DFT results

[ωB97M-V//PBE0-D3(BJ)] the gas-phase reaction WOBr4 → WOBr3 + Br: enthalpy of bond dissociation at 298 K = 178.0 kJ mol⁻¹, Gibbs free energy change of the reaction at 298 K and 1 bar = 131 kJ mol⁻¹, Gibbs free energy change of the reaction at 500 K and 1 bar = 99 kJ mol⁻¹, Gibbs free energy change of the reaction at 700 K and 1 bar = 69 kJ mol⁻¹
[r2SCAN+rVV10] α-cristobalite SiO₂(101) with single silanols (one OH per surface Si) at 4.9 per nm², reaction O-MoCl4* + AlEt3 → O-MoEtCl3* + AlEt2Cl (ligand swap with a co-reactant; following O-H* + MoCl5 → O-MoCl4* + HCl; the grafted Mo is bonded to one O of the surface), 1.63 nm² slab cell: change in zero-point energy on adsorption, before reaction = 0.01 eV, change in zero-point energy from the separated reactants to the separated products = 0.03 eV
[PBE0-D3(BJ)//ωB97X-D3(BJ)] Ta⁺ + F⁻ ion-pair channel in gas-phase electron–TaF collisions (remark: not checked against measurements; an atom's spin-orbit lowering may be too small): thermodynamic threshold energy at 0 K = 10.05 eV
[a collision-limit estimate on CCSD(T)//PBE0-D3(BJ) with Lindemann falloff] gas-phase reaction HfCl3 → HfCl2 + Cl (remark: not checked against measurements): log10 of the upper-bound first-order rate constant (s⁻¹) at 300 °C under 100 Pa of N₂ = -30.2